First-principles data

Q: What does DFT (PBEsol) give for Mg$_{2}$ScAg [P4/mmm, #123]?
A: The bulk modulus is 60 GPa.